DFT results

At the LAK level, H_O in the TiN(001)/a-HfO2/TiN(001) stack with 5.2 excess O per nm² (mixed Hf/Ti site (1 Hf, 1 Ti), 2.6 Å from the electrode's outermost plane at interface 1, 8.6×10¹³ cm⁻²) (remark: one site in one model; the defect moves or rebonds away from this site; not checked against measurements) shows a defect formation energy at the electrode Fermi level, referenced to H2 and O2 molecules of 3.81 eV.